PBEsol on r2SCAN+rVV10 geometries gives anatase TiO2 with 1 Al for Ti and 1 Sb for Ti in 8 formula units (lowest arrangement found, stress-free, space group P-42m, the ideal anatase cell's axes a ≤ b) (remark: not checked against measurements) an average antimony Born charge along a of 4.38 e, an average Z*bb(Sb) of 4.38 e, an average dynamical effective charge of antimony in the c direction of 5.81 e, an average oxygen Born charge along a of -2.88 e, an average Z*bb(O) of -2.88 e and an average dynamical effective charge of oxygen in the c direction of -2.55 e.